DFT results

LaMnSbO$_{6}$ (P312, No. 149) / r2SCAN (remark: without scattering by spins) / κ$_{lat}$ along the a axis at room temperature from the phonon Boltzmann equation in r2SCAN 8.70 W/(m·K) / κ$_{L}$ along b at room temperature (r2SCAN, phonon BTE) 8.70 W/(m·K) / r2SCAN BTE lattice thermal conductivity along c at room temperature 6.99 W/(m·K) / mean κ$_{lat}$ at room temperature with no phonon–isotope scattering (r2SCAN phonon BTE) 8.14 W/(m·K) / phonon thermal conductivity κ$_{ph}$ in the direction where it is highest, from the Boltzmann equation with r2SCAN at room temperature 8.70 W/(m·K)